When the reaction Ru(tmm)(CO)3 → C7H5O3Ru* + H* (by C-H scission; Ru(tmm)(CO)3 = tricarbonyl(trimethylenemethane)ruthenium) at a full inhibitor layer of thiophene (bound by thiophene → C4H4S*; 2.5 per nm²), less one molecule per cell, on bare Ru(0001) (1.57 nm² cell) is calculated with r²SCAN+rVV10, the Bader charge of the reacting Ru atom at the transition state is 0.13 e, the Bader charge of the reacting C atom at the transition state is -0.32 e and the Bader charge of the reacting H atom at the transition state is -0.04 e.